{"compound": "PuAl3", "space_group": "Pm-3m", "system": "neutral Pu vacancy, 32-atom cell", "method": "mTASK", "remark": "not the ground state", "D(E) averaged from about 0.4 eV below to about 0.4 eV above E_F [states/eV per atom]": 1.148, "spin polarization around the Fermi energy [%]": 67.31, "total spin moment per cell [μB]": 40.67, "largest local magnetic moment (spin contribution) [μB]": 5.392}
{"compound": "Ti2Cu3Al3", "space_group": "Pmmm, #47", "method": "r2SCAN+D3(BJ)-ATM", "D(E) averaged from about 0.4 eV below to about 0.4 eV above E_F [states/eV per atom]": 0.679}
{"compound": "ZnIn5Te8", "space_group": "C2, #5", "system": "neutral interstitial Zn, periodic cell with 28 atoms", "method": "r2SCAN+D3(BJ)", "remark": "doubtful: a reported test of magnetic order or of stability may not show what is said of it", "D(E) averaged from about 0.4 eV below to about 0.4 eV above E_F [states/eV per atom]": 0.106}
{"compound": "LiBa5Nb4O15", "space_group": "R-3m, #166", "system": "W atom occupying a Nb lattice site (3-fold site), 1 out of 4", "method": "vdW-DF3-opt2", "D(E) averaged from about 0.4 eV below to about 0.4 eV above E_F [states/eV per atom]": 0.166}
{"compound": "MnPd6Al", "space_group": "P4/mmm, #123", "system": "neutral Al-on-Mn antisite, periodic cell with 32 atoms", "method": "BEEF-vdW", "D(E) averaged from about 0.4 eV below to about 0.4 eV above E_F [states/eV per atom]": 0.778, "spin polarization around the Fermi energy [%]": 3.51, "total spin moment per cell [μB]": 12.43, "largest local magnetic moment (spin contribution) [μB]": 3.884}
{"compound": "Ba3Pb5", "space_group": "Cmcm, #63", "system": "Ag atom occupying a Pb lattice site (11-fold site), 1 out of 20", "method": "vdW-DF3-opt1", "D(E) averaged from about 0.4 eV below to about 0.4 eV above E_F [states/eV per atom]": 0.550}
{"compound": "Ag3SiTe4", "space_group": "I-42m, #121", "system": "I atom occupying a Te lattice site, 1 out of 16", "method": "HSE03", "D(E) averaged from about 0.4 eV below to about 0.4 eV above E_F [states/eV per atom]": 0.441}
{"compound": "ScRhAu2", "space_group": "P4/mmm, #123", "method": "TM", "D(E) averaged from about 0.4 eV below to about 0.4 eV above E_F [states/eV per atom]": 0.183}
{"compound": "La2PtSi2", "space_group": "C2/m", "method": "DFT-HSE06", "D(E) averaged from about 0.4 eV below to about 0.4 eV above E_F [states/eV per atom]": 0.441}
{"compound": "Ti2MnIr2NiAl2", "space_group": "P-4m2, #115", "method": "DFT-HSE06", "D(E) averaged from about 0.4 eV below to about 0.4 eV above E_F [states/eV per atom]": 0.245}
{"compound": "VCo3Ni3", "space_group": "P6_3/m, #176", "method": "DFT-r2SCAN", "remark": "doubtful", "D(E) averaged from about 0.4 eV below to about 0.4 eV above E_F [states/eV per atom]": 0.742, "spin polarization around the Fermi energy [%]": -28.38, "largest local magnetic moment (spin contribution) [μB]": 1.870}
{"compound": "Ba2Pd6SiP", "space_group": "R-3m", "system": "neutral P interstitial, 30-atom cell", "method": "DFT (LDA)", "D(E) averaged from about 0.4 eV below to about 0.4 eV above E_F [states/eV per atom]": 0.351}
{"compound": "Ti4Fe3Pd", "space_group": "P4/mmm", "system": "neutral Pd vacancy, 32-atom cell", "method": "DFT-PBEsol", "D(E) averaged from about 0.4 eV below to about 0.4 eV above E_F [states/eV per atom]": 0.848, "total spin moment per cell [μB]": 0.000, "largest local magnetic moment (spin contribution) [μB]": 0.000}
{"compound": "Y3Ni6Al2", "space_group": "Im-3m, #229", "system": "La atom occupying an Y lattice site, 1 out of 12", "method": "GAM", "D(E) averaged from about 0.4 eV below to about 0.4 eV above E_F [states/eV per atom]": 0.663}
{"compound": "ordered Hf0.5Ti0.5In0.5Al0.5", "space_group": "P4mm, #99", "system": "neutral Ti-on-Hf antisite, periodic cell with 32 atoms", "method": "r2SCAN+SOC", "D(E) averaged from about 0.4 eV below to about 0.4 eV above E_F [states/eV per atom]": 0.711}
{"compound": "Ba4Ru3O10", "space_group": "Cmce, #64", "system": "N atom occupying an O lattice site (site 1 of 4), 1 out of 20", "method": "DFT-PBEsol", "D(E) averaged from about 0.4 eV below to about 0.4 eV above E_F [states/eV per atom]": 0.491, "spin polarization around the Fermi energy [%]": -4.52, "total spin moment per cell [μB]": 0.435, "largest local magnetic moment (spin contribution) [μB]": 0.173}
{"compound": "TiFe6Sn6", "space_group": "P6/mmm, #191", "method": "mBEEF", "remark": "not the ground state", "D(E) averaged from about 0.4 eV below to about 0.4 eV above E_F [states/eV per atom]": 0.468, "spin polarization around the Fermi energy [%]": -25.46, "largest local magnetic moment (spin contribution) [μB]": 2.578}
{"compound": "Hf2ZrSnSe8", "space_group": "P2/m, #10", "system": "neutral Se monovacancy (site 4 of 4), periodic cell with 24 atoms", "method": "HLE17", "D(E) averaged from about 0.4 eV below to about 0.4 eV above E_F [states/eV per atom]": 0.451}
{"compound": "CrMn2Pt", "space_group": "P4/mmm, #123", "system": "Cu atom occupying a Mn lattice site, doped with 25% copper", "method": "v2-sregTM", "remark": "doubtful", "D(E) averaged from about 0.4 eV below to about 0.4 eV above E_F [states/eV per atom]": 0.542, "spin polarization around the Fermi energy [%]": -58.07, "total spin moment per cell [μB]": 3.606, "largest local magnetic moment (spin contribution) [μB]": 3.169}
{"compound": "Ti5IrGa2", "space_group": "I4/mmm, #139", "system": "Al atom occupying a Ga lattice site, doped with 25% aluminum", "method": "BEEF-vdW", "D(E) averaged from about 0.4 eV below to about 0.4 eV above E_F [states/eV per atom]": 0.877}
{"compound": "RuCoAl2", "space_group": "Pmm2", "system": "neutral Ru vacancy (next to 8 Al), 24-atom cell", "method": "MS-PBEl", "D(E) averaged from about 0.4 eV below to about 0.4 eV above E_F [states/eV per atom]": 0.458}
{"compound": "W2B", "space_group": "I4/mcm, #140", "system": "Ir atom occupying a W lattice site, 1 out of 16", "method": "DFT-HSE06", "D(E) averaged from about 0.4 eV below to about 0.4 eV above E_F [states/eV per atom]": 0.359}
{"compound": "NbPd5Si", "space_group": "Cmmm, #65", "method": "DFT-r2SCAN", "D(E) averaged from about 0.4 eV below to about 0.4 eV above E_F [states/eV per atom]": 0.751}
{"compound": "MgAgCu", "space_group": "P4/nmm, #129", "method": "DFT-PBEsol", "D(E) averaged from about 0.4 eV below to about 0.4 eV above E_F [states/eV per atom]": 0.286}